Tersoff (force field) run on Ge5Si3 (R3m), -1.2% uniaxial strain along [11-20] finished: atomic volume = 21.5 Å³/atom
DFT (LDA) run on intermetallic Y2CdCu3 (P4mm) finished: DOS within ~0.2 eV of E_F = 0.350 states/eV per atom